Relaxed structures from a DFT study of S on C's site at the Si core of the Frank partial of vacancy type in SiC (P63mc)

They can include metastable forms and reference structures, such as a clean host or a free molecule. Learned potentials proposed many of the starting structures, and made any amorphous part.

The defect in the perfect supercell (C383SSi384, charge +1, net moment 1 μB), relaxed in r2SCAN:
768
Lattice="15.992 -20.1532 0 15.992 20.1532 0 0 0 12.3107" pbc="T T T"
C 15.995 -18.202 0.006
C 17.773 -15.731 0
C 10.66 -13.225 0
C 15.992 -13.225 0
C 21.325 -13.223 0
Si 14.214 -12.592 -0.001
Si 19.548 -12.591 0
C 8.884 -10.701 0
C 14.215 -10.699 0
C 19.547 -10.699 0.001
Si 10.661 -10.077 0
Si 15.992 -10.075 0
Si 21.323 -10.076 0
C 10.662 -8.188 0
C 15.992 -8.188 0
C 21.323 -8.188 0
Si 7.111 -7.562 0
Si 12.44 -7.557 0
Si 17.769 -7.557 0
Si 23.099 -7.558 0
C 7.112 -5.666 0
C 12.44 -5.663 0
C 17.769 -5.663 0
C 23.099 -5.664 0
Si 10.665 -5.04 0
Si 15.993 -5.039 0
Si 21.322 -5.039 0
Si 26.65 -5.041 0
C 5.337 -3.155 0.002
C 10.665 -3.151 0.001
C 15.993 -3.151 0
C 21.322 -3.151 0
C 26.652 -3.151 -0.001
Si 8.892 -2.521 0
Si 14.217 -2.52 0
Si 19.545 -2.52 0
Si 24.872 -2.519 0
C 8.891 -0.626 0
C 14.217 -0.626 0
C 19.545 -0.626 0
C 24.873 -0.625 0
C 30.15 -0.647 0
Si 10.67 -0.001 0
Si 15.994 -0.002 0
Si 21.32 -0.002 0
C 5.342 1.892 -0.001
C 10.666 1.887 0
C 15.993 1.886 0
C 21.321 1.887 0
C 26.648 1.888 0.002
Si 12.443 2.518 0
Si 17.769 2.517 0
Si 23.096 2.519 0
C 7.112 4.416 0
C 12.44 4.412 0
C 17.769 4.412 0
C 23.099 4.413 0
C 28.429 4.42 0.001
Si 10.665 5.037 0
Si 15.993 5.034 0
Si 21.322 5.035 0
Si 26.65 5.041 0
C 10.662 6.925 0
C 15.992 6.923 0
C 21.323 6.924 0
Si 8.886 7.557 0
Si 14.215 7.552 0
Si 19.546 7.552 0
Si 24.875 7.557 0
C 14.215 9.447 0
C 19.547 9.448 0
C 8.884 9.451 0
Si 10.661 10.073 0
Si 15.992 10.066 0
Si 21.325 10.069 -0.001
C 10.66 11.962 0
C 15.991 11.957 -0.001
C 21.326 11.959 -0.001
Si 12.436 12.589 0
C 12.437 14.486 0
Si 15.091 -17.615 1.541
C 15.1 -15.731 1.542
Si 13.321 -15.107 1.539
Si 18.66 -15.106 1.538
C 13.326 -13.222 1.54
C 18.659 -13.223 1.54
Si 11.548 -12.593 1.539
Si 16.88 -12.592 1.538
C 11.55 -10.699 1.539
C 16.881 -10.699 1.539
C 22.212 -10.7 1.539
Si 7.997 -10.08 1.539
Si 13.327 -10.075 1.539
Si 18.658 -10.075 1.539
C 7.998 -8.19 1.539
C 13.327 -8.188 1.539
C 18.658 -8.188 1.539
C 23.988 -8.189 1.539
Si 9.775 -7.559 1.539
Si 15.104 -7.557 1.539
Si 20.434 -7.557 1.539
Si 25.763 -7.56 1.539
C 9.776 -5.664 1.539
C 15.105 -5.663 1.539
C 20.434 -5.663 1.539
C 25.764 -5.664 1.539
Si 8.002 -5.043 1.539
Si 13.329 -5.039 1.539
Si 18.657 -5.039 1.539
Si 23.986 -5.04 1.539
C 2.686 -3.182 1.539
C 8.001 -3.153 1.54
C 13.329 -3.151 1.539
C 18.657 -3.151 1.539
C 23.987 -3.151 1.539
C 29.315 -3.157 1.542
Si 6.231 -2.523 1.54
Si 11.554 -2.52 1.539
Si 16.881 -2.52 1.539
Si 22.209 -2.52 1.539
Si 27.533 -2.521 1.539
S 0.864 -0.605 1.494
C 6.233 -0.625 1.541
C 11.553 -0.626 1.54
C 16.881 -0.626 1.539
C 22.209 -0.626 1.539
C 27.535 -0.625 1.541
Si 8.014 0.001 1.54
Si 13.331 -0.002 1.539
Si 18.657 -0.002 1.539
Si 23.983 -0.001 1.538
Si 29.299 0.007 1.538
Si 2.923 0.09 1.541
C 2.69 1.916 1.543
C 8.003 1.889 1.54
C 13.329 1.887 1.539
C 18.657 1.887 1.539
C 23.985 1.888 1.539
C 29.316 1.891 1.538
Si 4.479 2.549 1.541
Si 9.782 2.52 1.54
Si 15.106 2.517 1.539
Si 20.433 2.517 1.539
Si 25.759 2.52 1.539
C 4.451 4.428 1.54
C 9.776 4.413 1.54
C 15.105 4.412 1.539
C 20.434 4.412 1.539
C 25.763 4.414 1.539
Si 8.002 5.041 1.54
Si 13.329 5.035 1.539
Si 18.657 5.034 1.539
Si 23.986 5.037 1.539
C 7.998 6.927 1.539
C 13.327 6.923 1.539
C 18.658 6.924 1.539
C 23.988 6.926 1.539
Si 6.222 7.561 1.539
Si 11.55 7.554 1.539
Si 16.881 7.551 1.539
Si 22.211 7.554 1.539
C 11.549 9.449 1.539
C 16.881 9.447 1.539
C 22.212 9.45 1.539
Si 7.996 10.076 1.539
Si 13.325 10.068 1.539
Si 18.659 10.066 1.539
C 13.324 11.958 1.539
C 18.66 11.958 1.539
Si 15.1 12.578 1.539
Si 20.441 12.58 1.539
C 15.1 14.476 1.539
C 20.447 14.477 1.539
Si 13.32 15.101 1.541
Si 18.676 15.066 1.539
Si 16.88 17.368 1.538
C 15.983 -18.237 3.097
Si 17.777 -17.621 3.091
C 17.769 -15.737 3.078
Si 15.989 -15.105 3.078
C 10.66 -13.226 3.078
C 15.993 -13.223 3.079
C 21.325 -13.223 3.079
Si 14.214 -12.591 3.078
Si 19.548 -12.591 3.079
C 8.885 -10.701 3.078
C 14.216 -10.699 3.078
C 19.547 -10.699 3.078
Si 10.662 -10.077 3.078
Si 15.992 -10.075 3.078
Si 21.323 -10.076 3.078
C 10.662 -8.188 3.078
C 15.993 -8.188 3.078
C 21.323 -8.188 3.078
Si 7.111 -7.562 3.079
Si 12.44 -7.557 3.078
Si 17.769 -7.556 3.078
Si 23.099 -7.558 3.078
C 7.112 -5.665 3.079
C 12.44 -5.663 3.078
C 17.769 -5.663 3.078
C 23.099 -5.664 3.078
Si 5.339 -5.048 3.081
Si 10.665 -5.04 3.078
Si 15.993 -5.039 3.078
Si 21.322 -5.039 3.078
Si 26.649 -5.043 3.078
C 5.336 -3.154 3.078
C 10.665 -3.151 3.078
C 15.993 -3.151 3.078
C 21.322 -3.151 3.078
C 26.651 -3.153 3.078
Si 3.567 -2.533 3.086
Si 8.892 -2.521 3.079
Si 14.218 -2.52 3.078
Si 19.545 -2.52 3.078
Si 24.871 -2.52 3.078
C 3.587 -0.627 3.097
C 8.892 -0.625 3.08
C 14.217 -0.626 3.078
C 19.544 -0.626 3.078
C 24.871 -0.626 3.078
C 30.177 -0.628 3.096
Si 5.377 0.004 3.094
Si 10.67 -0.001 3.079
Si 15.994 -0.002 3.078
Si 21.32 -0.001 3.077
Si 26.641 0.001 3.077
C 5.343 1.891 3.082
C 10.666 1.887 3.079
C 15.993 1.886 3.078
C 21.321 1.887 3.078
C 26.649 1.888 3.078
Si 7.124 2.525 3.082
Si 12.443 2.518 3.078
Si 17.769 2.517 3.078
Si 23.096 2.519 3.078
Si 28.421 2.525 3.079
C 7.112 4.416 3.079
C 12.44 4.412 3.078
C 17.769 4.412 3.078
C 23.098 4.413 3.078
C 28.428 4.417 3.079
Si 5.338 5.047 3.082
Si 10.665 5.037 3.079
Si 15.993 5.034 3.078
Si 21.321 5.035 3.078
Si 26.649 5.04 3.078
C 10.662 6.925 3.078
C 15.992 6.923 3.078
C 21.323 6.925 3.078
Si 8.886 7.557 3.079
Si 14.216 7.552 3.078
Si 19.546 7.553 3.078
Si 24.875 7.557 3.078
C 14.215 9.447 3.078
C 19.547 9.448 3.079
C 8.884 9.451 3.078
Si 10.661 10.072 3.078
Si 15.992 10.066 3.079
Si 21.324 10.07 3.079
C 10.66 11.962 3.078
C 15.991 11.957 3.079
C 21.325 11.96 3.08
Si 12.435 12.588 3.079
Si 17.77 12.578 3.08
C 12.436 14.484 3.079
C 17.77 14.478 3.08
Si 15.982 15.066 3.092
C 15.981 16.97 3.095
Si 14.198 17.619 3.083
Si 31.855 0.091 3.298
Si 15.085 -17.603 4.643
C 15.099 -15.724 4.621
Si 13.318 -15.106 4.618
Si 18.66 -15.109 4.62
C 13.325 -13.222 4.617
C 18.658 -13.225 4.617
Si 11.547 -12.592 4.617
Si 16.881 -12.59 4.617
C 11.55 -10.699 4.617
C 16.881 -10.698 4.617
C 22.212 -10.7 4.617
Si 7.997 -10.079 4.617
Si 13.327 -10.075 4.617
Si 18.658 -10.075 4.617
C 7.997 -8.19 4.617
C 13.327 -8.187 4.617
C 18.658 -8.188 4.617
C 23.987 -8.19 4.617
Si 9.775 -7.559 4.617
Si 15.104 -7.556 4.617
Si 20.434 -7.557 4.617
Si 25.763 -7.56 4.617
C 9.775 -5.664 4.617
C 15.105 -5.663 4.617
C 20.434 -5.663 4.617
C 25.763 -5.665 4.617
Si 8.001 -5.042 4.618
Si 13.329 -5.039 4.617
Si 18.657 -5.039 4.617
Si 23.985 -5.041 4.617
C 8 -3.152 4.617
C 13.329 -3.151 4.617
C 18.657 -3.151 4.617
C 23.986 -3.152 4.616
C 29.315 -3.156 4.62
C 2.665 -3.149 4.617
Si 6.229 -2.523 4.621
Si 11.554 -2.52 4.617
Si 16.881 -2.52 4.617
Si 22.208 -2.52 4.616
Si 27.531 -2.523 4.619
C 0.89 -0.627 4.647
C 6.236 -0.627 4.628
C 11.554 -0.626 4.618
C 16.881 -0.626 4.617
C 22.207 -0.626 4.616
C 27.524 -0.627 4.621
Si 2.675 0.01 4.631
Si 8.013 0 4.622
Si 13.331 -0.002 4.617
Si 18.657 -0.002 4.616
Si 23.981 -0.001 4.617
Si 29.282 0.005 4.642
C 2.669 1.89 4.62
C 8.004 1.888 4.619
C 13.329 1.887 4.617
C 18.657 1.886 4.616
C 23.984 1.888 4.616
C 29.31 1.893 4.621
Si 4.452 2.525 4.622
Si 9.781 2.52 4.618
Si 15.106 2.517 4.617
Si 20.432 2.517 4.616
Si 25.759 2.521 4.617
C 4.444 4.416 4.617
C 9.776 4.413 4.617
C 15.105 4.412 4.617
C 20.434 4.412 4.616
C 25.762 4.415 4.616
Si 8.001 5.04 4.619
Si 13.329 5.035 4.617
Si 18.657 5.034 4.617
Si 23.985 5.037 4.617
C 7.998 6.927 4.617
C 13.327 6.924 4.617
C 18.658 6.924 4.617
C 23.987 6.926 4.617
Si 6.222 7.56 4.618
Si 11.551 7.554 4.617
Si 16.881 7.552 4.617
Si 22.211 7.555 4.617
C 11.549 9.449 4.617
C 16.881 9.448 4.617
C 22.212 9.45 4.617
Si 7.996 10.076 4.617
Si 13.325 10.068 4.617
Si 18.659 10.068 4.618
C 13.324 11.958 4.617
C 18.659 11.959 4.619
Si 15.1 12.579 4.622
Si 20.436 12.589 4.618
C 15.097 14.476 4.626
C 20.435 14.488 4.617
Si 13.319 15.104 4.62
Si 18.66 15.105 4.62
Si 16.881 17.62 4.63
C 15.988 -18.26 6.158
Si 17.768 -17.627 6.164
C 17.768 -15.736 6.157
Si 15.991 -15.103 6.16
C 10.66 -13.225 6.155
C 15.993 -13.22 6.156
C 21.324 -13.226 6.156
Si 14.214 -12.59 6.156
Si 19.548 -12.592 6.156
C 8.885 -10.701 6.156
C 14.216 -10.698 6.155
C 19.546 -10.7 6.155
Si 10.662 -10.076 6.156
Si 15.993 -10.074 6.156
Si 21.323 -10.076 6.156
C 10.662 -8.188 6.156
C 15.993 -8.187 6.155
C 21.323 -8.188 6.156
Si 7.11 -7.56 6.156
Si 12.44 -7.557 6.156
Si 17.77 -7.556 6.156
Si 23.099 -7.558 6.156
C 7.109 -5.664 6.156
C 12.44 -5.663 6.156
C 17.77 -5.663 6.155
C 23.099 -5.664 6.155
Si 5.334 -5.043 6.157
Si 10.665 -5.04 6.156
Si 15.993 -5.039 6.156
Si 21.321 -5.039 6.155
Si 26.648 -5.043 6.156
C 5.332 -3.151 6.156
C 10.665 -3.152 6.156
C 15.993 -3.151 6.156
C 21.322 -3.151 6.155
C 26.649 -3.154 6.156
Si 3.559 -2.52 6.161
Si 8.891 -2.521 6.157
Si 14.218 -2.52 6.156
Si 19.545 -2.52 6.155
Si 24.87 -2.521 6.156
C 3.557 -0.625 6.158
C 8.893 -0.626 6.159
C 14.217 -0.626 6.156
C 19.544 -0.626 6.155
C 24.867 -0.626 6.156
C 30.2 -0.625 6.159
Si 5.339 0.001 6.161
Si 10.67 -0.001 6.157
Si 15.994 -0.002 6.156
Si 21.319 -0.002 6.155
Si 26.637 0.001 6.16
Si 31.974 0.006 6.192
C 5.336 1.888 6.157
C 10.666 1.887 6.157
C 15.993 1.886 6.156
C 21.32 1.887 6.155
C 26.646 1.889 6.156
Si 7.115 2.521 6.157
Si 12.443 2.518 6.156
Si 17.77 2.517 6.155
Si 23.095 2.519 6.155
Si 28.418 2.526 6.161
C 7.11 4.414 6.156
C 12.44 4.412 6.156
C 17.769 4.412 6.155
C 23.098 4.413 6.155
C 28.426 4.418 6.156
Si 5.335 5.041 6.158
Si 10.665 5.037 6.156
Si 15.993 5.034 6.156
Si 21.321 5.036 6.155
Si 26.648 5.041 6.156
C 10.662 6.925 6.156
C 15.992 6.923 6.156
C 21.322 6.925 6.156
Si 8.886 7.557 6.156
Si 14.216 7.553 6.156
Si 19.546 7.553 6.156
Si 24.875 7.558 6.156
C 14.215 9.448 6.156
C 19.547 9.449 6.156
C 8.884 9.451 6.156
Si 10.661 10.073 6.156
Si 15.993 10.068 6.156
Si 21.324 10.072 6.156
C 10.66 11.961 6.156
C 15.993 11.958 6.157
C 21.324 11.963 6.156
Si 12.435 12.588 6.156
Si 17.769 12.588 6.157
C 12.434 14.484 6.156
C 17.768 14.488 6.156
Si 15.99 15.104 6.16
C 15.988 16.998 6.158
Si 14.208 17.629 6.16
Si 15.098 -17.619 7.694
C 15.099 -15.73 7.692
Si 13.321 -15.106 7.694
Si 18.659 -15.11 7.696
C 13.325 -13.221 7.694
C 18.659 -13.224 7.694
Si 11.548 -12.592 7.694
Si 16.882 -12.589 7.695
C 11.55 -10.699 7.694
C 16.882 -10.698 7.694
C 22.211 -10.701 7.695
Si 7.997 -10.079 7.694
Si 13.327 -10.075 7.695
Si 18.658 -10.074 7.694
C 7.997 -8.189 7.694
C 13.327 -8.187 7.694
C 18.658 -8.188 7.694
C 23.987 -8.19 7.695
Si 9.775 -7.558 7.695
Si 15.104 -7.556 7.695
Si 20.434 -7.557 7.695
Si 25.763 -7.56 7.695
C 9.774 -5.663 7.695
C 15.105 -5.663 7.694
C 20.434 -5.663 7.694
C 25.762 -5.665 7.695
Si 8 -5.041 7.695
Si 13.329 -5.039 7.695
Si 18.657 -5.039 7.694
Si 23.985 -5.04 7.694
C 2.664 -3.151 7.695
C 7.999 -3.152 7.695
C 13.329 -3.151 7.695
C 18.657 -3.151 7.694
C 23.985 -3.152 7.694
C 29.313 -3.159 7.693
Si 6.225 -2.521 7.695
Si 11.555 -2.52 7.695
Si 16.881 -2.52 7.694
Si 22.208 -2.52 7.694
Si 27.535 -2.521 7.694
C 0.887 -0.624 7.699
C 6.225 -0.626 7.695
C 11.555 -0.626 7.695
C 16.881 -0.626 7.695
C 22.206 -0.626 7.694
C 27.532 -0.625 7.692
Si 2.664 0.002 7.699
Si 8.005 -0.001 7.695
Si 13.332 -0.002 7.695
Si 18.657 -0.002 7.694
Si 23.979 -0.001 7.694
Si 29.303 0.001 7.695
C 2.67 1.889 7.695
C 8 1.887 7.695
C 13.33 1.886 7.695
C 18.657 1.886 7.694
C 23.982 1.888 7.693
C 29.314 1.892 7.695
Si 4.447 2.521 7.695
Si 9.779 2.519 7.695
Si 15.106 2.517 7.695
Si 20.433 2.517 7.694
Si 25.755 2.521 7.694
C 4.444 4.414 7.695
C 9.775 4.413 7.695
C 15.105 4.412 7.695
C 20.434 4.412 7.694
C 25.761 4.415 7.694
Si 8 5.039 7.695
Si 13.329 5.035 7.695
Si 18.657 5.034 7.694
Si 23.984 5.038 7.694
C 7.997 6.926 7.695
C 13.327 6.924 7.695
C 18.658 6.923 7.694
C 23.987 6.926 7.694
Si 6.221 7.559 7.695
Si 11.551 7.555 7.695
Si 16.881 7.552 7.694
Si 22.21 7.555 7.694
C 11.55 9.45 7.695
C 16.882 9.447 7.694
C 22.212 9.451 7.694
Si 7.996 10.075 7.695
Si 13.326 10.07 7.695
Si 18.658 10.07 7.694
C 13.326 11.96 7.694
C 18.658 11.961 7.694
Si 15.102 12.586 7.695
Si 20.436 12.591 7.695
C 15.101 14.483 7.694
C 20.435 14.489 7.695
Si 13.321 15.106 7.694
Si 18.659 15.11 7.695
Si 16.879 17.634 7.698
C 15.998 -18.247 9.215
Si 17.768 -17.623 9.226
C 17.77 -15.733 9.235
Si 15.989 -15.107 9.233
C 10.659 -13.224 9.233
C 15.993 -13.221 9.232
C 21.324 -13.226 9.233
Si 14.214 -12.591 9.233
Si 19.548 -12.592 9.233
C 8.884 -10.701 9.233
C 14.215 -10.698 9.233
C 19.547 -10.699 9.233
Si 10.661 -10.076 9.233
Si 15.992 -10.074 9.233
Si 21.323 -10.076 9.233
C 10.662 -8.188 9.233
C 15.993 -8.187 9.233
C 21.323 -8.188 9.233
Si 7.11 -7.561 9.233
Si 12.44 -7.557 9.233
Si 17.769 -7.556 9.233
Si 23.099 -7.558 9.233
C 7.109 -5.664 9.233
C 12.44 -5.663 9.233
C 17.77 -5.663 9.233
C 23.099 -5.664 9.233
Si 5.335 -5.044 9.233
Si 10.665 -5.04 9.233
Si 15.993 -5.039 9.233
Si 21.322 -5.039 9.233
Si 26.649 -5.042 9.232
C 5.333 -3.152 9.234
C 10.665 -3.152 9.233
C 15.993 -3.151 9.233
C 21.322 -3.151 9.233
C 26.65 -3.153 9.232
Si 3.56 -2.522 9.231
Si 8.891 -2.521 9.233
Si 14.218 -2.52 9.233
Si 19.545 -2.52 9.233
Si 24.871 -2.52 9.232
C 3.561 -0.625 9.233
C 8.892 -0.626 9.232
C 14.217 -0.626 9.233
C 19.544 -0.626 9.233
C 24.867 -0.625 9.23
C 30.192 -0.636 9.216
Si 5.34 0.001 9.23
Si 10.669 -0.001 9.232
Si 15.994 -0.002 9.233
Si 21.319 -0.002 9.233
Si 26.639 0.001 9.23
Si 31.958 0.02 9.231
C 5.335 1.888 9.234
C 10.666 1.887 9.233
C 15.993 1.886 9.233
C 21.32 1.887 9.233
C 26.643 1.889 9.229
Si 7.114 2.521 9.233
Si 12.443 2.518 9.233
Si 17.77 2.517 9.233
Si 23.096 2.519 9.233
Si 28.414 2.53 9.231
C 7.11 4.414 9.234
C 12.44 4.412 9.233
C 17.769 4.412 9.233
C 23.098 4.413 9.233
C 28.425 4.421 9.23
Si 5.335 5.041 9.233
Si 10.665 5.037 9.233
Si 15.993 5.034 9.233
Si 21.322 5.035 9.233
Si 26.648 5.041 9.232
C 10.662 6.925 9.233
C 15.992 6.923 9.233
C 21.323 6.925 9.233
Si 8.886 7.557 9.233
Si 14.216 7.553 9.233
Si 19.546 7.553 9.233
Si 24.875 7.558 9.233
C 14.215 9.448 9.233
C 19.547 9.449 9.233
C 8.884 9.451 9.233
Si 10.661 10.073 9.233
Si 15.993 10.067 9.232
Si 21.324 10.072 9.233
C 10.66 11.962 9.233
C 15.993 11.957 9.232
C 21.324 11.962 9.233
Si 12.435 12.589 9.232
Si 17.769 12.587 9.232
C 12.434 14.485 9.232
C 17.769 14.486 9.233
Si 15.99 15.104 9.229
C 15.988 16.994 9.233
Si 14.207 17.628 9.228
Si 15.085 -17.636 10.748
C 0.918 -0.648 10.73
Si 29.307 0.017 10.747
C 15.097 -15.731 10.764
Si 13.323 -15.109 10.769
Si 18.661 -15.106 10.77
C 13.324 -13.222 10.772
C 18.659 -13.222 10.772
Si 11.548 -12.593 10.772
Si 16.88 -12.591 10.771
C 11.549 -10.699 10.772
C 16.881 -10.699 10.772
C 22.212 -10.7 10.772
Si 7.997 -10.079 10.772
Si 13.327 -10.075 10.772
Si 18.658 -10.075 10.772
C 7.997 -8.19 10.772
C 13.327 -8.188 10.772
C 18.658 -8.188 10.772
C 23.988 -8.189 10.772
Si 9.775 -7.559 10.772
Si 15.104 -7.557 10.772
Si 20.434 -7.557 10.772
Si 25.763 -7.56 10.772
C 9.775 -5.664 10.772
C 15.105 -5.663 10.772
C 20.434 -5.663 10.772
C 25.764 -5.665 10.772
Si 8.001 -5.043 10.771
Si 13.329 -5.039 10.772
Si 18.657 -5.039 10.772
Si 23.986 -5.04 10.772
C 2.67 -3.158 10.773
C 8.001 -3.153 10.772
C 13.329 -3.151 10.772
C 18.657 -3.151 10.772
C 23.987 -3.151 10.772
C 29.315 -3.158 10.769
Si 6.229 -2.524 10.769
Si 11.554 -2.52 10.772
Si 16.881 -2.52 10.772
Si 22.209 -2.52 10.772
Si 27.535 -2.516 10.769
C 6.235 -0.627 10.764
C 11.554 -0.626 10.772
C 16.881 -0.626 10.772
C 22.208 -0.626 10.772
C 27.528 -0.623 10.763
Si 2.675 0.007 10.761
Si 8.012 0 10.769
Si 13.331 -0.002 10.772
Si 18.657 -0.002 10.772
Si 23.983 -0.001 10.771
C 2.667 1.89 10.773
C 8.003 1.888 10.771
C 13.329 1.887 10.772
C 18.657 1.886 10.772
C 23.985 1.888 10.772
C 29.294 1.904 10.767
Si 4.45 2.525 10.77
Si 9.781 2.52 10.771
Si 15.106 2.517 10.772
Si 20.433 2.517 10.772
Si 25.76 2.52 10.771
C 4.445 4.416 10.773
C 9.776 4.413 10.772
C 15.105 4.412 10.772
C 20.434 4.412 10.772
C 25.764 4.415 10.772
Si 8.001 5.04 10.771
Si 13.329 5.035 10.772
Si 18.657 5.034 10.772
Si 23.986 5.037 10.772
C 7.997 6.927 10.772
C 13.327 6.924 10.772
C 18.658 6.923 10.772
C 23.988 6.926 10.772
Si 6.222 7.56 10.771
Si 11.551 7.554 10.772
Si 16.881 7.552 10.772
Si 22.211 7.555 10.772
C 11.549 9.449 10.772
C 16.881 9.447 10.772
C 22.212 9.45 10.771
Si 7.996 10.076 10.772
Si 13.325 10.069 10.772
Si 18.659 10.068 10.771
C 13.324 11.958 10.772
C 18.659 11.958 10.771
Si 15.1 12.579 10.768
Si 20.437 12.588 10.771
C 15.096 14.474 10.762
C 20.438 14.485 10.773
Si 13.319 15.105 10.769
Si 18.663 15.101 10.769
Si 16.887 17.619 10.761
Si 31.745 0.175 11.902
Si 17.776 -17.615 12.304
Si 15.988 -15.112 12.305
Si 5.34 -5.049 12.309
Si 3.568 -2.535 12.303
C 3.589 -0.628 12.297
Si 5.377 0.005 12.298
Si 26.647 0.001 12.306
Si 7.123 2.525 12.309
Si 28.417 2.529 12.305
Si 5.338 5.046 12.308
Si 17.77 12.578 12.309
C 17.77 14.476 12.309
Si 15.982 15.067 12.295
C 15.981 16.966 12.294
Si 14.197 17.619 12.309
